Calculated properties

orthorhombic Te₂SO₇ (space group Pmn2₁), V_Te center by r2SCAN+rVV10 with HSE06 band edges (remark: From another starting structure this defect rearranged the whole cell, so a lower form exists, its energies are upper limits, and its levels may be wrong) => number of unpaired electrons (q = +2) 0.00, number of unpaired electrons (q = +1) 1, number of unpaired electrons (q = -1) 1, number of unpaired electrons (q = -2) 0.00, number of unpaired electrons (q = -4) 0.00
tetragonal ordered InAs₀.₅P₀.₅ (space group I4̄2d), P_In center by r2SCAN+rVV10 with HSE06 band edges => number of unpaired electrons (q = +2) 0.00, number of unpaired electrons (q = +1) 1, number of unpaired electrons (q = 0) 0.00
2H delafossite YCuO₂, Cl_O center by r2SCAN with HSE06 band edges => number of unpaired electrons (q = +1) 0.00, number of unpaired electrons (q = 0) 1, number of unpaired electrons (q = -1) 0.00
triclinic Mg₄TiN₄ (space group P1̄), C_N center, Wyckoff site 2i, x = 0.49, y = 0.81, z = 0.89 by r2SCAN with HSE06 band edges => number of unpaired electrons (q = +1) 2, number of unpaired electrons (q = 0) 1, number of unpaired electrons (q = -1) 0.00
orthorhombic Ag₂SnGeS₄ (space group Pmn2₁), V_Ge center by r2SCAN with HSE06 band edges => number of unpaired electrons (q = +2) 0.00, number of unpaired electrons (q = +1) 1, number of unpaired electrons (q = 0) 0.00, number of unpaired electrons (q = -2) 0.00, number of unpaired electrons (q = -4) 0.00
orthorhombic SrAgAsO₄ (space group Cmcm), Li_Sr center by r2SCAN with HSE06 band edges (remark: further charges may be stable) => number of unpaired electrons (q = 0) 1, number of unpaired electrons (q = -1) 0.00
wurtzite-derived magnesium germanium nitride, Geᵢ center by r2SCAN with HSE06 band edges => number of unpaired electrons (q = +4) 0.00, number of unpaired electrons (q = +3) 1, number of unpaired electrons (q = +2) 0.00, number of unpaired electrons (q = 0) 0.00, number of unpaired electrons (q = -1) 1
rhombohedral K₂Zr(BO₃)₂ (space group R3̄m), V_O center by r2SCAN with HSE06 band edges => number of unpaired electrons (q = +2) 0.00, number of unpaired electrons (q = +1) 1, number of unpaired electrons (q = 0) 0.00, number of unpaired electrons (q = -1) 1